DFT results

| formula | space group | functional | remark | formation energy [eV per atom] |
|---|---|---|---|---|
| IrRu4Ni3 | P2/m | MACE-MPA-0 (machine-learned potential) | - | 0.13 |
| OsNb3Zr | R3m | DFT-LDA | doubtful: it includes the strain energy of another functional's geometry | -0.14 |
| TiZrMoSe6 | Cm | rev-vdW-DF2 | - | -0.95 |
| HfSe | Cmcm | LAK | doubtful: it includes the strain energy of another functional's geometry | -0.99 |
| HfCo2Si2 | I4/mmm | DFT (PBEsol) | - | -0.84 |
| AlNiRhMn | Pmmm | r2SCAN meta-GGA | - | -0.66 |
| V4BaO6 | P4/mmm | r2SCAN meta-GGA | - | -2.62 |
| SnPtS4 | P-4m2 | r2SCAN meta-GGA | - | -0.50 |